Calculated properties

- AsMo₂P₂ (Cm): LDA (remark: doubtful: it includes the strain energy of another functional's geometry) formation energy referenced to the C2/m phases of Mo₂P₃ and Mo₂As₃ 8.908 meV/atom